Crystal; Symmetry; Case; Functional; Remark; Result
TlW2O6; Ima2; -; r²SCAN; -; "density 8.08 g/cc; energy of cohesion 5.97 eV per atom; DOS at EF 0.262 per eV per atom"
tetragonal AlV2S4; I-4m2, no. 119; -; r²SCAN; -; "density 3.36 g/cc; formation energy with respect to competing phases 4 meV/atom; energy of cohesion 4.82 eV per atom"
orthorhombic Rb3Mg2PbBi3; Pmmn, no. 59; -; HSE06; -; calculated band gap Eg 0.5 eV
hexagonal Ti3O; P6322, no. 182; -; r²SCAN; -; heat of formation -1.5 eV per atom
cubic KFePtF6; F-43m, no. 216; -; r²SCAN+U; -; heat of formation -2.2 eV per atom
rhombohedral LiCu3Se3; R-3, no. 148; -; r²SCAN+rVV10; -; "density 5.72 g/cc; formation energy with respect to competing phases 19 meV/atom; energy of cohesion 3.58 eV per atom; DOS at EF 0.71 per eV per atom"
hexagonal V3Cr2B12; P6/mmm, no. 191; -; r²SCAN; -; compression modulus 245 GPa
cubic SrReF6; Fm-3m, no. 225; -; r²SCAN; -; heat of formation -3.1 eV per atom
cryolite-type Na3DyCl6; -; -; PBE; 4f moments left out; net spin moment 0.0 μ_B/atom
monoclinic Mg5S3Cl4; C2/m, no. 12; non-spin-polarized; r²SCAN; -; heat of formation -1.9 eV per atom
TlBiOF2; Pm; -; r²SCAN; -; net spin moment 0.0 μ_B/atom
rhombohedral SeBr2; R-3, no. 148; -; r²SCAN+D4; -; V/N 33 A^3/atom